Computed values

3C-SiC in F-43m, N-C pair (NC–CSi), 3C, charge state 0, point group C3v by r2SCAN → mean distance from C to 3 C neighbours (for the defect's C) 1.575 Å, mean distance from N to 3 Si neighbours (for the defect's N) 1.775 Å, net spin moment 1 μB